We ran PBEsol on Ga7P2N2Sb3 in No. 160 and found that its E_f is 0.01 eV atom⁻¹.